Calculated properties

At the DFT-r2SCAN level, LaNiO3 (space group Imma) shows a lattice parameter a of 5.390 angstrom, a lattice constant b of 7.625 angstrom and a c lattice constant of 5.482 angstrom. At the DFT-PBEsol level, the (110) surface of IrIn2 (space group Fm-3m) (6.7 Å film) (remark: doubtful) shows a DOS near E<sub>F</sub> (about ±0.2 eV) of 0.495 states/eV per atom.